Simulation summary

[DFT-r2SCAN] Y2N (space group R-3m): formation energy = -1.23 eV per atom
[r2SCAN+rVV10] TlLaTe2 (space group No. 166), (0001) surface (remark: may be polar): surface energy = 0.68 J/m²